Simulation summary

PBEsol+D3(BJ) gives monoclinic Al3As3GaIn2P3 (space group Cm) a theoretical band gap of 1.3 eV.

GGA-PBE gives trigonal B6NP5 (space group P31m) a mean electron mass of 0.34 electron masses.